| Crystal | Space group | Case | Method | Remark | Result |
|---|---|---|---|---|---|
| amorphous In-Zn oxide (In:Zn = 5:1) | - | O atom (bonded to 3 In and 1 Zn at 2.11 to 2.20 Å), defect-free, quenched sample 4 | r2SCAN with semicore states | such values missed their lab check; a learned potential made the glass | oxygen-17 quadrupolar coupling C_Q 2.20 MHz |
| interstitial O in amorphous Ga-Zn oxide (Ga:Zn = 1:1) | - | mean over sites, Fermi level at the conduction band minimum, against ½O2 | HISS | a learned potential made the glass; not checked against measurements, and a related check on crystals missed | formation energy in charge state 0 0.93 eV; formation energy in charge state -2 -2.73 eV |
| initially bare anatase TiO2(001), after replacing 7.0 O per nm² by 2 Cl each | - | 1.28 nm² cell | r2SCAN+rVV10 | a rebuilt layer, which a real surface needn't reach; from a provisional projection; the starting surface has a lower form | ⟨ICOHP⟩ of Cl–Ti bonds, added Cl bound to 1 Ti -4.89 eV; ICOBI_avg (Cl–Ti) for added Cl with 1 Cl–Ti bonds 1.04 |
| Zn adatom on bare TiC(100) | - | adsorption only, no surface reaction | RPBE | the same calculation in r2SCAN+rVV10 missed its lab check | −E_ads, relative to the free atom (positive for stable adsorption) 0.04 eV |
| reaction Rh(CH2CHCHCH2)(Cp)* + H* → Rh(CH2CHCHCH2)* + CpH* on Rh(211) precovered with 11.2 H per nm² | - | 1.78 nm² surface supercell | harmonic transition-state theory on rev-vdW-DF2 | this method missed its lab check on clean surfaces' barriers; the barrier may be too low, as DFT didn't follow the whole path; DFT didn't follow the whole path; may be too fast, as any rise to the separated fragments isn't counted | lg(k_f/s⁻¹) at 200 °C, site-normalised, unit coverages 5.6; lg(k_f/s⁻¹) at 300 °C, site-normalised, unit coverages 6.9; lg(k_f/s⁻¹) at 400 °C, site-normalised, unit coverages 7.9 |
| α-cristobalite SiO2(101) with 4.9 single silanols per nm² | - | band of the scissor of NH2 bonded to N (one mode per cell) at the reacting site after the step O-MoCl4* + N2H4 → O-MoCl3(NHNH2)* + HCl (earlier: MoCl5 binds at O-H and loses Cl as HCl), 1.6 nm² cell | r2SCAN+rVV10 | such values missed their lab check in r2SCAN+rVV10; the product may have lower forms | harm. freq. 1649 cm^-1 |
| a-In-Ga-O (cation ratio In:Ga = 1:5) | - | O atom (neighbours Ga at 1.86 Å (which has 5 O), Ga at 1.87 Å (4 O), In at 2.22 Å (6 O)), defect-free, melt-quenched sample 6, broadened by 1 eV, energy scale aligned to the experimental peak of ZnO | LAK with a full core hole on r2SCAN geometries | not checked against measurements; a learned potential made the glass | O K-edge σ_abs at peak 1 of 3 1.24 Mb; O K-edge XAS peak cross-section (peak 2 of 3) 1.03 Mb; maximum cross-section of the 3rd of 3 peaks in the O K-edge absorption spectrum 0.37 Mb |
| a-In-Zn-O (cation ratio In:Zn = 1:5) | - | Zn atom (bonded to 4 O; 2.87 Å from the defect) at interstitial H (charge -1; as H on metal; nearest metals In at 1.8 Å, Zn at 1.8 Å, Zn at 2.8 Å, Zn at 2.9 Å and Zn at 3.0 Å) | LAK on r2SCAN geometries | such values missed their lab check; a learned potential made the glass; usually not the lowest form at this charge; the sign means little, as η is near 1 | C_Q(⁶⁷Zn) 16.0 MHz |
| reaction CH₃OH* → CH₂OH* + H* on Ir(211) precovered with 1.6 hfac per nm² | - | 1.82 nm² cell, hfac: hexafluoroacetylacetonate | harmonic transition-state theory on RPBE//rev-vdW-DF2 | any barrier to entering the layer is left out | log10(s_r) at 300 °C, with s_r the reactive sticking coefficient without blocking by the layer -2.3 |
| PtCl₂(CO)₂ adsorbed on Si-terminated PtSi(011) (axes b < a < c) with 5.7 Cl per nm² adsorbed beforehand | - | 1.58 nm² surface supercell | optB88-vdW//rev-vdW-DF2 | a rough estimate, and no saddle; the path's top lies elsewhere | molecular penetration barrier of the covering layer, gas-phase reference 0.65 eV |
| Ge–Ge oxidation in GeH₂(GeH₃)–GeH₃ (Ge cluster model) by HO₂⁻(aq) | - | 1 further explicit water, etchant at 1 mol/L, one-step oxidation | LC-ωPBE-D3(BJ)/SMD//B3LYP-D4 | this method missed its lab check; the change with temperature is unreliable; with so few waters the barrier may be far off; ωB97M-V's barriers for Ge and SiGe are far above those from measured etch rates | base-10 logarithm of the per-bond Eyring rate in s⁻¹ at 80 °C and an etchant concentration of 1 mol L⁻¹ -9.2 |
| the aqueous oxidation of the Ge-H bond of GeH(SiH3)2-H (a cluster model of SiGe) by ClO⁻ | - | 3 further explicit waters, etchant at 1 mol/L, one-step oxidation | ωB97M-V/SMD//B3LYP-D4 | this method missed its lab check | relative electronic energy of the pre-reactive complex (separated reactants set to zero) -24.4 kJ mol⁻¹; electronic energy of the transition state relative to the separated reactants (Ge-O forms, H-O forms, Ge-H breaks and O-Cl breaks) 71.3 kJ/mol; E_el(product complex) − E_el(separated reactants) -381.1 kJ mol⁻¹ |
| wurtzite AlN alloyed with Zn and W at 12.5% and 4.17% of the cation sites, respectively | - | stress-free, one Al₄₀Zn₆W₂N₄₈ SQS, homogeneous ferroelectric reversal along the path through the layered-hexagonal nonpolar reference | HSE06 on r2SCAN+rVV10 geometries | not checked against measurements | ferroelectric switching barrier 188.0 meV per formula unit |
| non-crystalline In–Ga–Zn oxide with [In]:[Ga]:[Zn] = 2:3:1 | - | O atom (bonded to 1 In and 3 Ga at 1.81 to 2.28 Å), quenched sample no. 8, free of defects | r2SCAN with semicore states | such values missed their lab check; a learned potential made the glass | oxygen-17 quadrupolar coupling C_Q -2.17 MHz |
| gaseous CrO2Cl | - | name: chlorodioxochromium | G0W0@ωB97X-D3(BJ)//ωB97X-D3(BJ) | not checked against measurements | vertical ionization energy from occupied level 13 (counted from the HOMO, degenerate levels as one) 14.8 eV; vertical ionization energy from occupied level 14 (counted from the HOMO, degenerate levels as one) 15.3 eV; vertical ionization energy from occupied level 15 (counted from the HOMO, degenerate levels as one) 15.5 eV; vertical ionization energy from occupied level 16 (counted from the HOMO, degenerate levels as one) 25.5 eV; vertical ionization energy from occupied level 17 (counted from the HOMO, degenerate levels as one) 29.2 eV; vertical ionization energy from occupied level 18 (counted from the HOMO, degenerate levels as one) 29.8 eV |
| a-In-Zn-O (cation ratio In:Zn = 1:3) | - | O atom (bonded to 1 In and 3 Zn; 3.17 Å from the defect) at an O vacancy (charge +2; the missing O was bonded to 2 In and 2 Zn; nearest metals In at 2.4 Å, In at 2.5 Å, Zn at 2.5 Å, Zn at 2.9 Å and Zn at 2.9 Å) | r2SCAN meta-GGA | not checked against measurements; a learned potential made the glass; without the cell's charged background, about 0.2 eV higher per unit of positive charge; with the core hole its sign may differ | initial-state O 1s binding energy relative to the average for oxygen in the defect-free film 0.81 eV; ΔE_B(O 1s, initial state) with respect to the same site in the defect-free cell 0.33 eV |
| a-InGaZnO₄ at a surface coverage of 6.9 OH/nm² | - | reaction O-H* + Sn(tBu)(NMe2)3 → O-Sn(tBu)(NMe2)2* + HNMe2 (first ligand exchange), 1.16 nm² surface cell | transition-state theory on rev-vdW-DF2//r2SCAN+rVV10 | r2SCAN+rVV10 missed its lab check on barriers; a barrierless path may exist; one patch of a glass that a learned potential made | log10(k/s⁻¹) from the adsorbed state at 100 °C 8.7; log10(k/s⁻¹) from the adsorbed state at 200 °C 9.6; log10(k/s⁻¹) from the adsorbed state at 300 °C 10.2; log10(k/s⁻¹) from the adsorbed state at 400 °C 10.6 |
| SiCl₂I₂* on Si-terminated Mo₅Si₃(110) | - | - | detailed balance with unit sticking on optB88-vdW//rev-vdW-DF2 | the same calculation in rev-vdW-DF2 missed its lab check on binding energies | log10 of the desorption rate constant in s⁻¹ at 200 °C 8.8; log10 of the desorption rate constant in s⁻¹ at 300 °C 10.1; log10 of the desorption rate constant in s⁻¹ at 400 °C 11.0 |
| cubic ordered In₀.₇₅Al₀.₂₅As | P4̄3m, #215 | point defect Agᵢ, chemically ordered alloy | r2SCAN+rVV10 | - | Bader charge of the Ag atom in charge state +1 0.08 e |
| two-layer WSSe stack with atomic planes Se, W, S, S, W, Se from bottom to top, under interlayer sliding from AbA BcB into AbA CaC stacking | - | under a normal load of 2 GPa, stacking sequence read from the bottom, uppercase = anion | r2SCAN+rVV10 | not checked against measurements | lattice constant (fixed at the monolayer value) 3.237 Å; absolute electrostatic potential step across an isolated WSSe layer on this lattice 0.716 V; change in the electrostatic potential step (top vacuum minus bottom vacuum) 190.1 mV; magnitude of ΔP_2D/2 on switching (out-of-plane dipole per unit area) 0.841 pC/m; sliding energy barrier 26.49 meV per unit cell; lateral sliding barrier divided by the in-plane cell area 2.920 meV/Å² |
| SiH₂Br₂* dissociation into SiH₂Br* + Br* on ScSi(010) (Sc/Si termination, c < a < b setting) | - | - | optB88-vdW//rev-vdW-DF2 | the same calculation in rev-vdW-DF2 missed its lab check; it probably has a faster way to split; no saddle was found on the path | E_max of the proposed path vs. gas-phase reactant -3.30 eV |
| an extra C atom in amorphous Ru80P20 | - | mean over cells, without zero-point energy | r2SCAN meta-GGA | not checked against measurements; a learned potential made the glass | heat of solution per atom at the most favorable site, relative to diamond 0.53 eV |
| monoclinic ZrO2 | P21/c | Sr on Zr's site next to Ta on Zr's site, charge -2, spin 1/2, about C1 symmetry, nucleus: Ta with 7 O at 1.95 to 2.27 Å, part of the defect and with the most spin | PBEsol on HSE06 geometries | transition-metal guests' couplings missed their lab check; much of the isotropic part may be the PAW potential's error; the PAW potential made test molecules' isotropic parts too large; the orbital term is left out, and may be large; the isotropic part lacks core polarization | isotropic part a_iso of the ¹⁸¹Ta hyperfine tensor -220 MHz |
| zinc-blende Si₀.₅Ge₀.₅ | F4̄3m, #216 | interstitial vanadium, an ordered alloy, charge +1, spin 2, about Td symmetry, nucleus: Si with 4 Ge at 2.40 Å, 6.06 Å from the atom with the most spin, mean of 12 alike | DD-PBE0 on HSE06 geometries | the ground state is unsure; a mean over unlike nuclei or directions; the isotropic part lacks core polarization | A_iso(²⁹Si) -2.42 MHz; axial component b of the ²⁹Si hyperfine tensor (A∥ = a + 2b) -0.16 MHz |
| cubic Mo | Im3̄m, #229 | random substitution of molybdenum by tin, mean over directions with stationary atoms, 6.0 defects for every 100 sites of the host lattice | r2SCAN + Kubo-Greenwood on PBEsol geometries | - | ρ_0 48.8 μΩ-cm; concentration-normalised residual resistivity of the defects 8.1 μΩ cm per % of sites |
| rock-salt MgO | - | Li_Mg-Ga_Mg pair, charge +1, spin 1/2, about Cs symmetry, nucleus: O with 1 Ga at 1.99 Å, 4 Mg at 2.08 to 2.18 Å and 1 Li at 2.18 Å, 3.0 Å from the atom with the most spin, mean of 2 alike | PBEsol on HSE06 geometries | HSE06, which gave the structure, may spread the hole too far | isotropic ¹⁷O HFCC -0.41 MHz; electron–nuclear dipolar coupling constant T for ¹⁷O (A∥ = A_iso + 2T) -3.32 MHz; electric quadrupole interaction constant eQV_zz/h of O-17 -2.85 MHz; Voronoi spin population of the atom 0.020 electrons |
| BAs:O (F-43m, N_O = 5.7×10²⁰ cm⁻³, 1.56% of As sites) | - | periodic dopants (q = 0, site sym. mm2), undoped r2SCAN cell, w/o SOC | TASK on r2SCAN geometries | not checked against measurements; another form is close in energy, and other methods may prefer it | shift on doping of the fourth-lowest level into which the valence band edge splits (majority spin) 0.778 eV; spectral weight of the fourth-lowest level into which the valence band edge splits (majority spin) 7 % |
| Si–O bond scission by water in the aqueous phase for silicon oxynitride modeled as the Si(OH)₃-OSi(NH₂)₃ cluster | - | 3 additional explicit water molecules, pure water, associative mechanism | PBE0-D3(BJ)/SMD//B3LYP-D4 | this method missed its lab check | Gibbs free energy of the reactant complex relative to the separated reactants at 25 °C -7.8 kJ mol⁻¹; Gibbs free energy of the first intermediate (adduct) relative to the separated reactants at 25 °C 54.1 kJ mol⁻¹; relative Gibbs energy of TS2 (2 H transfers, 25 °C, separated reactants = 0) 67.4 kJ mol⁻¹; G_rel of intermediate 2 (adduct, 25 °C, reference: reactants at infinite separation) 36.9 kJ mol⁻¹; Gibbs energy ΔG of the Si–O bond-breaking transition state TS3 at 25 °C referenced to infinitely separated reactants 52.1 kJ mol⁻¹; Gibbs free energy of the product complex relative to the separated reactants at 25 °C 7.0 kJ mol⁻¹ |
| SiH₂(GeH₃)–GeH₃ + H2O (aqueous Si–Ge cleavage, SiGe cluster model) | - | +2 explicit H2O, pure H2O, direct, no adduct | PBE0-D3(BJ)/SMD//B3LYP-D4 | this method missed its lab check; no saddle was found, so a constrained structure stands in for it | ΔG_TS1 vs. isolated reactants (Si-O forms, Si-Ge breaks, H transfer, 25 °C) 132.9 kJ mol⁻¹ |
| amorphous Ga-Zn oxide (Ga:Zn = 5:1) | - | H atom (neighbours Ga at 1.71 Å (which has 5 O), Ga at 1.82 Å (4 O); nearest O at 2.40 and 2.58 Å) at an O vacancy holding two H (charge 0; as two H on metals; the missing O was bonded to 3 Ga; nearest metals Ga at 1.7 Å, Ga at 1.9 Å, Ga at 2.1 Å, Zn at 2.9 Å and Ga at 3.0 Å) | HSE06 on r2SCAN geometries | such values missed their lab check, which had only other elements; a learned potential made the glass; the sign means little, as η is near 1 | nuclear quadrupole coupling constant C_Q of ²H -0.038 MHz; η_Q 0.92 |
| Cu(110) (clean surface) | - | surface Cu atom (bonded to 7 Cu, and to Cl of the adsorbate; 0.1 Å above the adsorbate-free surface's top heavy atom; one of 2 alike) beside the adsorbed product of the step MoO2Cl2 → MoO2Cl* + Cl*, surface concentration Γ = 0.93 nm⁻² | RPBE ΔSCF on r2SCAN+rVV10 geometries | its lab check passed, but had no case like this; not fully relaxed in its magnetic state; the product may have lower forms | binding energy of the Cu 2p3/2 photoemission line (zero at the Fermi level, calibrated using one measured line) 932.41 eV; Cu 2p3/2 core-level shift with respect to the substrate line -0.40 eV |
| adsorbate-free Ge(001)-(2×1) | - | reaction GeH3C4H9(g) → GeH2C4H9* + H* (dissociative adsorption) at the two atoms of one dimer (bare Ge and bare Ge), surface cell area 2.56 nm² | HSE06-D3(BJ)//r2SCAN+rVV10 | r2SCAN+rVV10 missed its lab check on barriers | E_a from the adsorbed state 0.65 eV; E_TS relative to separated reactants -0.24 eV; reverse reaction barrier 1.87 eV; E_a,overall (largest energy increase from any state to a later one) 0.65 eV |